Computed values

Compound & System & Functional & Remark & Harm. freq. [1/cm] \\
\hline
(101) surface of α-cristobalite SiO2 with 4.9 Q³ silanols/nm² & gain peak (mostly the C-C stretch of CH bonded to two C and Hf; the higher in wavenumber of 2 such) in the infrared difference spectrum (after less before, reacting groups only, field normal to the surface, 20 cm-1 line width) of the step O-H* + HfCp2Cl2 → O-Hf(C5H5)2Cl* + HCl, simulation cell of 1.6 nm² & r²SCAN+rVV10 & such values missed their lab check in r2SCAN+rVV10; the product may have lower forms & 1394 \\